Computed values

We ran hybrid DFT (HSE06) on SrPtAlGaSi (space group C2) (remark: doubtful: it includes the strain energy of another functional's geometry) and found that its ΔH_mix relative to SrPtAl2Si (I4mm) and SrPtGa2Si (I4mm) is 5.804 meV per atom.